DFT results

compound & symmetry & theory & result \\
\hline
monoclinic Ca₃AuGe₃ (calcium gold germanide) & C2/m & r²SCAN & volume 23 Å³/atom \\
monoclinic ScBr₄ (scandium bromide) & C2/m & r2SCAN+rVV10 & hole mass (at 4° from [10−1]) 2.2 m_e; hole mass (at 24° from [101]) 11 m_e; hole mass (along b) 48 m_e \\
CsMgCl3·6H2O & C2/c & HSE06 & calculated band gap 6.4 eV \\
tetragonal TiMoAl₆ intermetallic & P4/mmm & r²SCAN & elastic constant (C11) 239 GPa; elastic constant (C12) 113 GPa; elastic constant (C13) 54.8 GPa; elastic constant (C33) 281 GPa; elastic constant (C44) 111 GPa; elastic constant (C66) 149 GPa \\
Ba5SeS4 & Immm & HSE06 & calculated least direct gap 3.03 eV; calculated band gap with spin-orbit coupling 2.91 eV \\
tetragonal Y₂Pd₅In intermetallic & I4mm & r²SCAN & states at the Fermi level 0.38 per eV per atom \\
MgAl5 & P1 & r²SCAN & mean Bader basin volume (Mg) 6.1 Å³; mean Bader basin volume (Al) 19.1 Å³ \\
monoclinic K₂GaP₂ (potassium gallium phosphide) & P2₁/c & r2SCAN+rVV10 & mean Bader basin volume (K) 22.7 Å³; mean Bader basin volume (Ga) 20.2 Å³; mean Bader basin volume (P) 37.6 Å³ \\
tetragonal Co₂RhGa₃ intermetallic & P4/mmm & r²SCAN & elastic constant (C11) 277 GPa; elastic constant (C12) 149 GPa; elastic constant (C13) 145 GPa; elastic constant (C33) 320 GPa; elastic constant (C44) 107 GPa; elastic constant (C66) 111 GPa \\
tetragonal Fr₂PoBr₂Cl₄ & I4/mmm & r2SCAN+rVV10 & formation energy -1.6 eV/atom \\
BaCoF4 & Cc & r2SCAN+U shifted to the HSE06 gap & onset of direct absorption at 1 per μm 6.05 eV; calculated onset above band gap 0.92 eV; onset of direct absorption at 10 per μm 7.32 eV; direct absorption at 589 nm 0.00 per μm; efficiency of an ideal solar cell 0.5 μm thick by direct absorption 0.0 % \\
Sr2ZnRhO6 & Fm-3m & r²SCAN & nearest neighbours (Rh–O) 1.92 Å; nearest neighbours (Zn–O) 2.03 Å; nearest neighbours (Sr–O) 2.79 Å \\